## lead chromate (space group No. 88)
HSE06 results
theoretical band gap: 2.89 eV
expt.: PbCrO4 (P21/c): band gap = 2.3 eV

## GeSc2Te4 (space group No. 119), (100) face, film 11.6 angstroms in thickness
HSEsol results
theoretical band gap: 1.18 eV

## Ge4TeSe3 (space group R-3m)
rVV10 results
theoretical band gap: 0.00 eV

## Ga3AlLi4Se8 (space group No. 119)
HSE06 results
theoretical band gap: 2.39 eV

## ScLa2 (space group No. 155)
HSE06 results
theoretical band gap: 0.00 eV

## TaW2Mo (space group F-43m), (110) surface, 6.7 Å film
HSE06 results
theoretical band gap: 0.00 eV

## YCa2O3 (space group No. 12)
HISS results
theoretical band gap: 0.00 eV

## Ca2SCl2 (space group No. 166)
LDA results
theoretical band gap: 3.41 eV

## RhTa (space group No. 51)
r²SCAN results
theoretical band gap: 0.00 eV
expt.: RhTa (phase not stated): band gap = 0 eV (a metal, no gap)

## Zn3Cu2PdSc2Hf (space group No. 38)
r²SCAN results
theoretical band gap: 0.00 eV

## CuFeZr3 (space group No. 12), (100) face, film 15.7 angstroms in thickness
HSE03 results
theoretical band gap: 0.00 eV

## Zn3Hg2Se4Te (space group No. 44), (010) face, film 8.4 angstroms in thickness
r²SCAN results
theoretical band gap: 0.82 eV

## Co2Ga2Ge (space group P-3m1)
HISS+SOC results
theoretical band gap: 0.00 eV

## potassium hexabromoiridate(IV) (space group No. 225), (111) face, film 17.6 angstroms in thickness
HISS+SOC results
theoretical band gap: 0.00 eV

## Au3BaGe (space group No. 107)
r²SCAN results
theoretical band gap: 0.00 eV

## Tl2PdBr2Cl4 (space group No. 139)
r2SCAN+rVV10 results
theoretical band gap: 0.95 eV